According to DFT (r2SCAN), titanium tin carbide MAX phase has a density of 6.32 g cm⁻³, a formation energy with respect to competing phases of -40 meV atom⁻¹, an E_coh of 5.86 eV per atom and a total density of states (TDOS) at EF of 0.43 per eV per atom. In experiments on it, the density is 6.36 g/cm³ (211 MAX phase, theoretical density from lattice parameters).